compound  case  functional  remark  shortest bond from adsorbate I to surface Rh [Å]  I-H bond length within the adsorbate [Å]
HI on the (111) surface of rhodium precovered with 7.0 chlorine atoms per nm²  slab cell with a surface area of 1.01 nm²  rev-vdW-DF2  an adsorbed state may be short-lived  2.67  1.68